Calculated properties

| Formula | Symmetry | Method | B0 [GPa] |
|---|---|---|---|
| Rb6Cl2I3Br | C2 | DFT-PBEsol | 13 |
| Sc4In3N7 | R3m | DFT-PBEsol | 199 |
| La4BiSbO4 | Cmmm | DFT-HSE06 | 66 |
| Cu3SbS4 | P-43m | PET-OMAD-S (machine-learned potential) | 77 |
| Sr2Au3Pb | R-3m | HISS | 57 |
| Ba2Mg2As2O | I4/mmm | DFT-PBEsol | 44 |
| Ga2SiSe | I-42d | DFT-PBEsol | 62 |
| Sr8RuIr3 | Pm-3m | DFT-PBEsol | 41 |
| SrCu2Al3 | P6/mmm | SevenNet-l3i5 (machine-learned potential) | 72 |
| CaMnSe2O8 | C2/m | DFT-PBEsol | 51 |
| ScAgSe2 | C2/m | DFT-PBEsol | 53 |
| Hg2AsI2 | P-1 | PET-OMat-S+D3(BJ) (machine-learned potential) | 16 |
| CaSn3Te4 | Pm-3m | DFT (LDA) | 50 |
| ZrPdSi2 | R-3m | DFT-PBEsol | 153 |
| RbNa2YCl6 | R3 | DFT-r2SCAN | 18 |
| Mn3Si (trimanganese silicide) | Pm-3n | DFT-PBEsol | 271 |